Calculated properties

DFT-r2SCAN run on strontium palladium antimonide SrPdSb (P-6m2) finished: phonon-limited resistivity at 300 K along the most conductive direction (r2SCAN) = 15.40 μΩ cm, resistivity anisotropy ρ_max/ρ_min (r2SCAN) = 5.46, ρ_ph(77 K) from Ziman's formula with r2SCAN = 4.49 μΩ cm, phonon-limited temperature coefficient of resistivity α (r2SCAN, 300 K) = 0.34 % per K, r2SCAN Drude scattering time τ at 300 K = 10.5 fs, Drude plasma frequency calculated with r2SCAN = 4.68 eV
DFT-r2SCAN run on rhenium aluminum silicide ReAlSi (P4/nmm) finished: cell volume per atom = 13.5 A^3/atom
DFT-r2SCAN run on intermetallic NaTl4 (C2/m) finished: cell volume per atom = 29.2 A^3/atom
an optimally tuned hybrid with spin-orbit coupling run on BiBO3 (R-3c) finished: calculated bandgap = 3.61 eV